Simulation summary

Task: estimate the r²SCAN+rVV10 result for SiMe3(NMe2) adsorbed on Ge(100)-(2×1), with one Cl on each dimer atom (coverage 0.78 × 10¹⁴ cm⁻², molecular state).
Answer: surface deformation energy 0.01 eV, deformation energy of the adsorbate 0.01 eV, interaction energy of the strained adsorbate and surface in the distortion/interaction analysis -0.52 eV and non-local van der Waals contribution to the adsorption energy -0.31 eV

Q: What does r²SCAN+rVV10 give for HCHO adsorbed on the clean Cu(111) surface (coverage 1.14 × 10¹⁴ cm⁻², molecular state)?
A: The surface deformation energy is 0.10 eV, the deformation energy of the adsorbate is 0.99 eV, the interaction energy of the strained adsorbate and surface in the distortion/interaction analysis is -1.64 eV, the non-local van der Waals contribution to the adsorption energy is -0.22 eV, the ZPE change on adsorption is 0.05 eV and the highest harmonic ν̃ of the adsorbate is 3102 cm-1.

Task: estimate the r²SCAN+rVV10 result for FNO adsorbed on the α-cristobalite SiO2 (101) surface (4.9 single silanols nm⁻²) (coverage 0.61 × 10¹⁴ cm⁻², molecular state).
Answer: surface deformation energy 0.24 eV, deformation energy of the adsorbate 0.16 eV, interaction energy of the strained adsorbate and surface in the distortion/interaction analysis -0.94 eV, non-local van der Waals contribution to the adsorption energy -0.12 eV, ZPE change on adsorption 0.04 eV and highest harmonic ν̃ of the adsorbate 2080 cm-1

Task: estimate the r²SCAN+rVV10 result for Hf(NEt2)4 adsorbed on β-Si3N4(0001) with 6.0 NH2 and 6.0 NH per nm² (coverage 0.67 × 10¹⁴ cm⁻², molecular state).
Answer: surface deformation energy 0.02 eV, deformation energy of the adsorbate 0.19 eV, interaction energy of the strained adsorbate and surface in the distortion/interaction analysis -1.18 eV and non-local van der Waals contribution to the adsorption energy -0.81 eV

Task: estimate the r²SCAN+rVV10 result for ZrCl4 adsorbed on θ-TaN(0001), with a full layer of NH in the places of the next N (coverage 1.12 per nm², intact) (remark: an idealized termination).
Answer: surface deformation energy 1.00 eV, deformation energy of the adsorbate 2.99 eV, interaction energy of the strained adsorbate and surface in the distortion/interaction analysis -5.60 eV, non-local van der Waals contribution to the adsorption energy -0.72 eV, ZPE change on adsorption 0.02 eV and highest harmonic ν̃ of the adsorbate 314 cm-1

Task: estimate the r²SCAN+rVV10 result for PH3 adsorbed on H-terminated Si(100)-(2×1) with one H per dimer atom (coverage 0.85 × 10¹⁴ cm⁻², molecular state).
Answer: surface deformation energy 0.01 eV, deformation energy of the adsorbate 0.00 eV, interaction energy of the strained adsorbate and surface in the distortion/interaction analysis -0.21 eV, non-local van der Waals contribution to the adsorption energy -0.15 eV, ZPE change on adsorption 0.04 eV and highest harmonic ν̃ of the adsorbate 2406 cm-1

Task: estimate the r²SCAN+rVV10 result for SiMeCl3 adsorbed on bare α-Al2O3(0001) (coverage 0.73 × 10¹⁴ cm⁻², molecular state) (remark: at best metastable, as a reacted form is lower in r2SCAN+rVV10).
Answer: surface deformation energy 0.16 eV, deformation energy of the adsorbate 0.08 eV, interaction energy of the strained adsorbate and surface in the distortion/interaction analysis -1.16 eV and non-local van der Waals contribution to the adsorption energy -0.35 eV

Task: estimate the r²SCAN+rVV10 result for CH3F/monolayer MoS2, freestanding (coverage 0.72 × 10¹⁴ cm⁻², molecular state).
Answer: surface deformation energy 0.00 eV, deformation energy of the adsorbate 0.00 eV, interaction energy of the strained adsorbate and surface in the distortion/interaction analysis -0.19 eV, non-local van der Waals contribution to the adsorption energy -0.12 eV, ZPE change on adsorption 0.02 eV and highest harmonic ν̃ of the adsorbate 3113 cm-1

Task: estimate the r²SCAN+rVV10 result for InMe3 adsorbed on 4H-SiC(0001), with one H on each top Si atom (coverage 1.02 × 10¹⁴ cm⁻², molecular state).
Answer: surface deformation energy 0.01 eV, deformation energy of the adsorbate 0.02 eV, interaction energy of the strained adsorbate and surface in the distortion/interaction analysis -0.44 eV and non-local van der Waals contribution to the adsorption energy -0.30 eV

Task: estimate the r²SCAN+rVV10 result for O3 on hydroxylated bixbyite In2O3(111) with 3.4 bridging OH per nm² (coverage 0.56 × 10¹⁴ cm⁻², molecular state).
Answer: surface deformation energy 0.10 eV, deformation energy of the adsorbate 0.08 eV, interaction energy of the strained adsorbate and surface in the distortion/interaction analysis -1.02 eV, non-local van der Waals contribution to the adsorption energy -0.21 eV, ZPE change on adsorption 0.04 eV and highest harmonic ν̃ of the adsorbate 1164 cm-1

Q: What does r²SCAN+rVV10 give for adsorption structure of O2 on bare, non-hydroxylated α-MoO3(010) (coverage 0.77 × 10¹⁴ cm⁻², molecular state)?
A: The surface deformation energy is 0.01 eV, the deformation energy of the adsorbate is 0.00 eV, the interaction energy of the strained adsorbate and surface in the distortion/interaction analysis is -0.15 eV, the non-local van der Waals contribution to the adsorption energy is -0.10 eV, the ZPE change on adsorption is 0.02 eV and the highest harmonic ν̃ of the adsorbate is 1626 cm-1.

Q: What does r²SCAN+rVV10 give for WF6 on the Ti-ended clean TiN(111) slab (coverage 1.08 × 10¹⁴ cm⁻², molecular state) (remark: partly dissociated, with a bond stretched by over 18%; the slab's magnetism is unchecked; the slab's magnetism is probably much exaggerated; at best metastable, as a reacted form is lower in r2SCAN+rVV10)?
A: The surface deformation energy is 0.04 eV, the deformation energy of the adsorbate is 4.50 eV, the interaction energy of the strained adsorbate and surface in the distortion/interaction analysis is -7.71 eV and the non-local van der Waals contribution to the adsorption energy is -0.40 eV.

Q: What does r²SCAN+rVV10 give for BF3 adsorbed on fluorinated monoclinic HfO2(001), with 7.6 bridging F per nm² (coverage 0.95 per nm², intact) (remark: one of several forms of this termination; the surface is metastable, as it has a lower form)?
A: The surface deformation energy is 1.10 eV, the deformation energy of the adsorbate is 2.31 eV, the interaction energy of the strained adsorbate and surface in the distortion/interaction analysis is -4.97 eV, the non-local van der Waals contribution to the adsorption energy is -0.30 eV, the ZPE change on adsorption is 0.04 eV and the highest harmonic ν̃ of the adsorbate is 1293 cm-1.

Task: estimate the r²SCAN+rVV10 result for clean Si0.5Ge0.5(100)-p(2×2) with buckled dimers and adsorbed SiHCl3 (coverage 0.82 × 10¹⁴ cm⁻², molecular state) (remark: one random arrangement of the alloy; at best metastable, as a reacted form is lower in r2SCAN+rVV10).
Answer: surface deformation energy 0.02 eV, deformation energy of the adsorbate 0.03 eV, interaction energy of the strained adsorbate and surface in the distortion/interaction analysis -0.50 eV, non-local van der Waals contribution to the adsorption energy -0.32 eV, ZPE change on adsorption 0.01 eV and highest harmonic ν̃ of the adsorbate 2288 cm-1

Q: What does r²SCAN+rVV10 give for CO on hydroxylated wz-ZnO(0001) with 5.6 nm⁻² bridging OH (coverage 0.92 × 10¹⁴ cm⁻², molecular state) (remark: the slab has an unscreened polarization field; a bond of the surface opens)?
A: The surface deformation energy is 3.07 eV, the deformation energy of the adsorbate is 0.86 eV, the interaction energy of the strained adsorbate and surface in the distortion/interaction analysis is -4.82 eV, the non-local van der Waals contribution to the adsorption energy is -0.14 eV, the ZPE change on adsorption is 0.11 eV and the highest harmonic ν̃ of the adsorbate is 1406 cm-1.

Task: estimate the r²SCAN+rVV10 result for CH4 adsorbed on GaN(0001), with NH2 on three in four of the top Ga atoms and NH3 on the rest (coverage 0.95 per nm², intact) (remark: the slab has an unscreened polarization field).
Answer: surface deformation energy 0.00 eV, deformation energy of the adsorbate 0.00 eV, interaction energy of the strained adsorbate and surface in the distortion/interaction analysis -0.14 eV, non-local van der Waals contribution to the adsorption energy -0.09 eV, ZPE change on adsorption 0.03 eV and highest harmonic ν̃ of the adsorbate 3146 cm-1